DFT results

According to DFT-LDA, Ta4ZrVN6 (space group P-6) has a DOS within ~0.4 eV of EF of 0.164 states/eV per atom.